Calculated properties

## zinc blende GaN with compensating vacancies on 4.17% of the cation sites and compensating vacancies on 4.17% of the N sites, stress-free, Ga46N46 cell
HSE06 on r2SCAN+rVV10 geometries results
remark: not checked against measurements
ΔEv relative to wurtzite (anion alignment): 0.17 eV
conduction-band offset relative to the wurtzite phase, aligned at the anions: -0.29 eV

## zinc blende Al0.67Sc0.33N with B on 8.33% of the cation sites, stress-free, one quasi-random Al28Sc16B4N48 cell
HSE06 on r2SCAN+rVV10 geometries results
remark: not checked against measurements
ΔEv relative to wurtzite (anion alignment): 0.23 eV
conduction-band offset relative to the wurtzite phase, aligned at the anions: -0.54 eV

## zinc blende GaN with Ca on 16.7% of the cation sites and Si on 16.7% of the cation sites, stress-free, one quasi-random Ga32Ca8Si8N48 cell
HSE06 on r2SCAN+rVV10 geometries results
remark: not checked against measurements
ΔEv relative to wurtzite (anion alignment): -0.15 eV
conduction-band offset relative to the wurtzite phase, aligned at the anions: -0.10 eV

## rocksalt-structured Al0.67Sc0.33N with 4.17% of its cation sites taken by Ca and 4.17% by Si, no applied stress, one SQS realization with cell contents Al28Sc16Si2Ca2N48
HSE06 on r2SCAN+rVV10 geometries results
remark: not checked against measurements
ΔEv relative to wurtzite (anion alignment): 1.08 eV
conduction-band offset relative to the wurtzite phase, aligned at the anions: -0.81 eV

## AlN in the zinc blende structure with magnesium occupying 2.08% of the cation sites and oxygen 2.08% of the anion sites, no applied stress, one SQS realization with cell contents Al47MgN47O
HSE06 on r2SCAN+rVV10 geometries results
remark: not checked against measurements
ΔEv relative to wurtzite (anion alignment): -0.04 eV
conduction-band offset relative to the wurtzite phase, aligned at the anions: -1.17 eV

## Sc-doped layered hexagonal AlN (4.17% of cation sites, layers held flat), no applied stress, one SQS realization with cell contents Al46Sc2N48
HSE06 on r2SCAN+rVV10 geometries results
remark: not checked against measurements
ΔEv relative to wurtzite (anion alignment): 1.23 eV
conduction-band offset relative to the wurtzite phase, aligned at the anions: 0.29 eV

## rock salt Ga0.75Sc0.25N with compensating vacancies on 2.08% of the cation sites and compensating vacancies on 2.08% of the N sites, no applied stress, one SQS realization with cell contents Ga35Sc12N47
HSE06 on r2SCAN+rVV10 geometries results
remark: not checked against measurements
ΔEv relative to wurtzite (anion alignment): -0.08 eV
conduction-band offset relative to the wurtzite phase, aligned at the anions: 0.12 eV

## Zn/V co-doped zinc-blende AlN (25% Zn and 12.5% V, as fractions of cation sites), no applied stress, one SQS realization with cell contents Al30Zn12V6N48
HSE06 on r2SCAN+rVV10 geometries results
remark: not checked against measurements
ΔEv relative to wurtzite (anion alignment): -0.22 eV
conduction-band offset relative to the wurtzite phase, aligned at the anions: 0.12 eV